Calculated properties

Crystal, Case, Method, Remark, Vibrational frequency in the harmonic approximation [1/cm]
α-cristobalite SiO2(101) slab bearing 4.9 single silanols (≡Si-OH) per square nanometer of surface, "band of the O-H stretch of OH bonded to Hf (one mode per cell) at the reacting site after the step Hf-O-H* + ZrCl4 → Hf-O-ZrCl3* + HCl (earlier: HfCl4 binds at O-H and loses Cl as HCl, then H2O replaces the grafted group's Cl with OH, releasing HCl (three times)), slab model with a cell area of 1.6 nm²", PBEsol, such values missed their lab check in r2SCAN+rVV10; the product may have lower forms, 3754
2H-WS2, "H at an interstitial site paired with a vacant S site, 2H polytype, at the measured lattice, charge +1, C3v symmetry, local vibrational mode: the 2nd highest of 2, 2-fold degenerate", PBEsol, -, 827